First-principles data

optB88-vdW//rev-vdW-DF2 gives the surface reaction RhCl(CO)2(ads) + AlH3(ads) → AlH3Cl(ads) + Rh(CO)2(ads) on Rh(111) (remark: the same calculation in rev-vdW-DF2 missed its lab check) an activation barrier with respect to the separately adsorbed reactants of 0.63 eV. LAK on r2SCAN geometries predicts that a Zn atom (neighbours O at 1.95, 1.99, 2.01 and 2.19 Å; nearest metal Zn at 2.77 Å; 2.56 Å from the defect) at an O vacancy (charge +2; the missing O was bonded to 2 In, 1 Ga and 1 Zn; nearest metals Ga at 2.0 Å, In at 2.1 Å, In at 2.5 Å, Zn at 2.6 Å and Zn at 3.2 Å) in amorphous In-Ga-Zn oxide (In:Ga:Zn = 4:2:3) (remark: such values missed their lab check; a learned potential made the glass) has an electric quadrupole interaction constant C_Q(⁶⁷Zn) of 33.3 MHz and an asymmetry parameter of the nuclear quadrupole interaction of 0.53. PBE0-D3(BJ)//ωB97X-D3(BJ) gives the pre-reactive complex for the protonolysis reaction NbCl5 + N2H4 → Nb(NH2NH)Cl4 + HCl in the gas phase (in the singlet electronic state) (remark: not checked against measurements) an enthalpy relative to the separated reactants at 298 K of -115.6 kJ/mol. HSE06 on r2SCAN geometries predicts that an O atom (of a hydroxyl; neighbours Zn at 2.05 Å (which has 4 O), In at 2.16 Å (6 O), In at 2.16 Å (6 O); H at 1.015 Å; 1.01 Å from the defect) at interstitial H (charge +1; as a hydroxyl; nearest metals Zn at 2.2 Å, Zn at 2.3 Å, In at 2.7 Å, In at 2.7 Å and In at 2.8 Å) in amorphous phase of In-Ga-Zn-O with 4:1:1 cation stoichiometry (remark: such values missed their lab check; a learned potential made the glass; includes a lasting rearrangement of the glass) has a ¹⁷O quadrupolar coupling constant C_Q of -3.80 MHz and an asymmetry parameter of the nuclear quadrupole interaction of 0.25. DFT-r2SCAN predicts that a Se_Si-H_i pair in silicon-I (charge 0, C3v symmetry, local vibrational mode: the 2nd highest of 2, a bend or wag of H across its bond to Si, 2-fold degenerate) has a mode kinetic energy fraction on the defect H of 0.98. PBEsol ΔSCF on r2SCAN+rVV10 geometries predicts that an F atom (in FS; bonded to S) of reacted SF6 (split into FS (on W) and 5 × F (on W)) on bare W(110) (coverage 0.88 per nm²) (remark: not checked against measurements; other products may be lower) has a F 1s core-electron binding energy shift (ΔCEBE) relative to F bound to S in an isolated SF6 molecule once the adsorbate-free substrate's work function is added of -6.89 eV. DFT-r2SCAN gives a Zn atom (bonded to 4 O; 3.99 Å from the defect) at an O vacancy (charge 0; the missing O was bonded to 4 Zn; nearest metals Zn at 1.5 Å, Zn at 1.5 Å, Zn at 1.8 Å, Ga at 2.9 Å and Zn at 3.0 Å) in amorphous Ga-Zn-O with Ga:Zn = 1:2 (remark: such values missed their lab check; a learned potential made the glass) an electric quadrupole interaction constant C_Q(⁶⁷Zn) of -15.0 MHz and an asymmetry parameter of the nuclear quadrupole interaction of 0.69. rev-vdW-DF2 predicts that the reaction Al(Cp)* → Al* + (Cp)* on Al/Co-terminated CoAl(110) (remark: this method missed its lab check) has an ETS − EIS, with the adsorbed reactant as initial state of 0.97 eV and an apparent activation energy relative to the gas-phase reactant of -2.03 eV. r2SCAN+rVV10 gives the reaction H2S(g) → SH* + H* (dissociative adsorption) at the two atoms of one dimer (bare As and bare As) on clean GaAs(001) β2(2×4) (upper dimer, 2.55 nm² supercell) a change in zero-point energy from the separated reactants to the product of 0.05 eV. transition-state theory on optB88-vdW//r2SCAN+rVV10 (no better than guessing on published processes) predicts that the initial uptake of RuO4 after the inhibitor 2,2,6,6-tetramethyl-3,5-heptanedione (enol) (100 Pa; a full layer wherever it stays) on bare Ru(0001) versus methylated amorphous SiO2 (a model of SiOCH), with 2.8 Si-CH3 and 1.4 OH per nm² (precursor at 10 Pa) (remark: r2SCAN+rVV10 missed its lab check on sticking probabilities; first steps on ideal surfaces, not a film's selectivity; one patch of a glass that a learned potential made; the slab may have a lower form; this approach missed its lab check on selectivity; uptake on Ru(0001) is rough; uptake on SiOCH may be too low) has a log10 of the ratio of the uptake rate on Ru(0001) to that on SiOCH at 150 °C of 12.0, a log10 of the ratio of the uptake rate on Ru(0001) to that on SiOCH at 250 °C of 10.5 and a log10 of the ratio of the uptake rate on Ru(0001) to that on SiOCH at 350 °C of 9.5. PBEsol ΔSCF on r2SCAN+rVV10 geometries predicts that a C atom (bonded to 2 O, and to 2 Mo of the surface) of intact adsorbed CO2 on Mo(110) slab with a p(2×1) array of O adatoms in threefold-coordinated hollows (½ monolayer) (at a coverage of 0.89/nm²) has a C 1s binding energy (referenced to the Fermi level, calibrated to one measured line) of 286.19 eV. RPBE//rev-vdW-DF2 predicts that the reaction CH3C(NH)NH2* → CH3C(N)NH2* + H* on Co(0001) has an ETS − EIS, with the adsorbed reactant as initial state of 0.92 eV and an apparent activation energy relative to the gas-phase reactant of 0.77 eV. ωB97M-V//r2SCAN+rVV10 gives HexSH adsorbed on bare monoclinic WO3(001) (intact molecule, surface coverage 0.92 nm^-2) (remark: not checked against measurements) an E_slab+ads − E_slab − E_ads,free of -1.40 eV. r2SCAN+rVV10 gives an antipolar Pbca ZrO2 (100) slab in vacuum (6 cation layers) (indices referred to a 10.1 × 5.3 × 5.1 Å cell, 2 O adsorbed as peroxide per 27 Å² surface cell on each side) (remark: not checked against measurements) a surface stress σs parallel to the 5.08 Å side of the cell (+ tensile, − compressive) of -1.82 N/m, a surface stress component perpendicular to the 5.08 Å axis (positive in tension) of -0.26 N/m and a shear surface stress along the 5.08 Å cell edge (absolute value) of 0.00 N/m. scalar-relativistic r2SCAN predicts that an isolated pair of neutral As and Os atoms (lowest electronic state found, classical scattering by the repulsive part of the potential, As striking Os at rest, by laboratory energy) (remark: not checked against measurements) has a stopping cross section due to elastic nuclear collisions at 139 eV of 264 eV Å², a stopping cross section due to elastic nuclear collisions at 418 eV of 516 eV Å², a stopping cross section due to elastic nuclear collisions at 1394 eV of 974 eV Å² and a stopping cross section due to elastic nuclear collisions at 4182 eV of 1640 eV Å². binary-encounter-Bethe (BEB) theory on Hartree-Fock orbitals with an ωB97M-V threshold gives gaseous SrMe2 (name: dimethylstrontium) (remark: not checked against measurements) an electron-impact total ionization cross section (TICS) at 50 eV of 12.3 Å², an electron-impact total ionization cross section (TICS) at 70 eV of 12.1 Å², an electron-impact total ionization cross section (TICS) at 100 eV of 11.1 Å², an electron-impact total ionization cross section (TICS) at 200 eV of 8.17 Å², an electron-impact total ionization cross section (TICS) at 500 eV of 4.52 Å² and an electron-impact total ionization cross section (TICS) at 1000 eV of 2.67 Å².